Calculated properties

short-circuited capacitor of tetragonal P4mm PbZr0.5Ti0.5O3(001) with O-terminated IrO2(101) electrodes, 11 cation planes thick, ending in (Zr,Ti)O2, ordered alloy, rutile IrO2 strained to fit the film, abrupt single-domain model, at the interface that the polarization points toward by r2SCAN+rVV10 (remark: not checked against measurements; the electrode is strained by up to 5.9%; an electrode reconstructed; the film reconstructed here) → areal density of contacts from the film's O to the electrode's Ir 6.3 per nm², shortest length of contacts from the film's O to the electrode's Ir 2.09 Å, mean length of contacts from the film's O to the electrode's Ir 2.14 Å, areal density of contacts from the film's Pb to the electrode's O 1.0 per nm², shortest length of contacts from the film's Pb to the electrode's O 2.37 Å, mean length of contacts from the film's Pb to the electrode's O 2.37 Å